## tetragonal Ni14MoTi (P4/mmm)
DFT (r2SCAN) results
magnetic polarization J: 0.33 T
P(EF): -82 %

## Hf3CuZn12 (P4/mmm)
DFT (r2SCAN) results
Hf-5d N(EF) per eV per Hf atom: 1.08
Cu-3d N(EF) per eV per Cu atom: 0.054
Zn-3d N(EF) per eV per Zn atom: 0.011

## tetragonal Y5La4 (I4/mmm)
DFT (r2SCAN) results
electric field gradient Vzz at La: -3.84 ×10²¹ V/m²
ηQ(La): 0.37
magnitude of the La quadrupole coupling constant: 19.1 MHz
position of the highest-frequency peak in the lanthanum NQR spectrum: 4.04 MHz

## tetragonal Sn2CuPtLa (I-4m2)
DFT (r2SCAN) results
ε″ (interband, 0.5 eV): 28
ε″ (interband, 0.75 eV): 27
ε″ (interband, 1 eV): 18
ε″ (interband, 1.25 eV): 12
ε″ (interband, 1.5 eV): 15
ε″ (interband, 2 eV): 15

## Cu3CdCl8 (C2/m)
r2SCAN+U+rVV10 results
number of 3d electrons per copper atom in filled states: 9.3
mean energy of the filled copper 3d states measured from the valence band edge: -3.59 eV
number of 4d electrons per cadmium atom in filled states: 10
mean energy of the filled cadmium 4d states measured from the valence band edge: -6.98 eV
number of 3p electrons per chlorine atom in filled states: 5.5
mean energy of the filled chlorine 3p states measured from the valence band edge: -2.28 eV

## trigonal Ga2InAgCl8 (P-3)
r2SCAN+rVV10 results
effective mass of holes in the a–b plane: 7.1 m0
hole effective mass along c: 7.0 m0

## rhombohedral Ti2Te3 (R-3)
r2SCAN+rVV10 results
C11: 97.2 GPa
C12: 25.0 GPa
C13: 33.4 GPa
C33: 92.4 GPa
C44: 55.0 GPa
C14: 1.3 GPa

## orthorhombic ZnIrCoY2 (Imm2)
DFT (r2SCAN) results
atomic volume: 19.3 Å³/atom